First-principles data

At the r2SCAN with HSE06 band edges level, Cl on O's site in Ba3Zr2O7 in I4/mmm (site 4e at 0 0 0.31, in the growth that favours it most) (remark: further charges may be stable) shows an E_form at the VBM (q = 0) of 2.00 eV. At the r2SCAN with HSE06 band edges level, a La vacancy (VLa) in La₄Al₂O₉ in #14 (4e (0.17, 0.63, 0.57), under optimal growth conditions for forming this defect) (remark: further charges may be stable) shows an E_form at the VBM (q = +3) of 2.26 eV. According to r2SCAN with HSE06 band edges, antisite Ti on the Zr sublattice (TiZr) in Ba₂ZrTiO₆ in #225 (in the growth regime where the defect forms most readily) (remark: further charges may be stable) has an E_form at the VBM (q = 0) of 0.24 eV. At the r2SCAN with HSE06 band edges level, antisite Zn on the S sublattice (ZnS) in MgZn₃S₄ in #215 (in the growth regime where the defect forms most readily) (remark: further charges may be stable) shows an E_form at the VBM (q = +4) of -1.03 eV and an E_form at the VBM (q = +3) of -0.85 eV.